| Formula | Space group | Case | Theory | Result |
|---|---|---|---|---|
| Sc4RhCo2Hg | R-3m | +2.4% (0001) biaxial strain, out-of-plane dimension fixed | DFT-PBEsol | mean nearest-neighbour distance 2.681 Å; shortest Hg–X distance (X in the first shell) 2.890 Å; d_max from Hg to its first coordination shell 3.297 Å |
| magnesium metasilicate | Pbca | shear strain of +3% between the [010] and [001] directions | DFT-PBEsol | mean nearest-neighbour distance 1.698 Å; shortest Si–X distance (X in the first shell) 1.594 Å; d_max from Si to its first coordination shell 1.691 Å |
| wolframite-type indium orthotantalate | - | ε = -3% along [100], all other strain components zero | DFT-PBEsol | mean nearest-neighbour distance 1.955 Å; shortest In–X distance (X in the first shell) 2.105 Å; d_max from In to its first coordination shell 2.195 Å |
| Ca3GeO | Imma | ε = +2.25% along [010], all other strain components zero | hybrid DFT (HSE06) | mean nearest-neighbour distance 2.529 Å; shortest Ca–X distance (X in the first shell) 2.368 Å; d_max from Ca to its first coordination shell 2.423 Å |